Simulation summary

[LDA] tetragonal LaCu2SnGe (I4mm): ΔHf = -0.50 eV atom⁻¹
[r2SCAN+rVV10] cubic MgRhCuSn (F-43m): ΔHf = -0.33 eV atom⁻¹
[PBEsol] cubic Sn3InN (Pm-3m): ΔHf = 0.35 eV atom⁻¹
[LDA] trigonal Zn3Hg3Se5Te (P3m1): ΔHf = -0.37 eV atom⁻¹
[HSE06] triclinic ordered Mg0.5Hg0.5SnAs1.5P0.5 (P1): ΔHf = -0.23 eV atom⁻¹
[HSE06] monoclinic FeRuRh10 (C2/m) (remark: not the ground state; doubtful): ΔHf = -0.08 eV atom⁻¹
[r2SCAN] tetragonal NaAgPo (P4/nmm): ΔHf = -0.51 eV atom⁻¹
[LDA] cubic Hf3ZrO (Pm-3m): ΔHf = -1.25 eV atom⁻¹
[PET-OMat-S (machine-learned potential)] orthorhombic Ti5Ge (Cmmm): ΔHf = -0.26 eV atom⁻¹
[PBEsol] Heusler FeCo2In: ΔHf = 0.07 eV atom⁻¹
[r2SCAN] orthorhombic TaGeSi (Cmmm): ΔHf = -0.24 eV atom⁻¹
[LDA] trigonal Ga4N3P (P3m1): ΔHf = -0.51 eV atom⁻¹
[PBEsol] Li2RaGeSe4 (I-42m): ΔHf = -1.12 eV atom⁻¹
[PET-OMAD-S (machine-learned potential)] rhombohedral InGa6P7 (R3m): ΔHf = -0.36 eV atom⁻¹
[LDA] ScIrCoIn (F-43m): ΔHf = -0.51 eV atom⁻¹
[MACE-MPA-0 (machine-learned potential)] NaScTiPbO6 (R3): ΔHf = -2.45 eV atom⁻¹
[MS0] rhombohedral sodium lanthanum sulfide (R-3m): ΔHf = -2.04 eV atom⁻¹
[RPA@r2SCAN] orthorhombic Rh3Ag (Cmmm): ΔHf = 0.21 eV atom⁻¹
[PBEsol] In2SnTe (I-42d): ΔHf = -0.10 eV atom⁻¹
[rev-vdW-DF2] chalcopyrite copper aluminum disulfide (remark: doubtful: it includes the strain energy of another functional's geometry): ΔHf = -0.94 eV atom⁻¹
[OFR2] tetragonal HfTaO4 (I41md) (remark: doubtful: it includes the strain energy of another functional's geometry): ΔHf = -3.09 eV atom⁻¹
[optB88-vdW] hexagonal gold(I) cyanide (P6mm): ΔHf = 0.29 eV atom⁻¹
[r2SCAN+D3(BJ)-ATM] CdZn5O6 (C222) (remark: doubtful: it includes the strain energy of another functional's geometry): ΔHf = -1.54 eV atom⁻¹
[MACE-MPA-0 (machine-learned potential)] orthorhombic Co6Zn3SnPb2 (Immm): ΔHf = 0.20 eV atom⁻¹